Calculations on Al at the Σ11 [1-10] symmetric tilt grain boundary with (113) boundary plane in fcc Ir (boundary loaded with 1.17 solute atoms per nm²) with RPBE (remark: the same calculation in r2SCAN missed its lab check) yield an E_seg at the most stable site (reference: most stable site in bulk Ir, negative = bound) of -0.21 eV.